{"formula": "Cu self-diffusion along the coincidence interface of Cu(111) with N-terminated TiN(111)", "case": "matched at 4:3 surface cells, rotated by 30°, TiN strained by -2.4% and -2.4%", "xc": "r²SCAN", "remark": "this method missed its lab check; an idealized interface; may depend on the cell's width", "Cu self-interstitial formation energy [eV]": 2.93}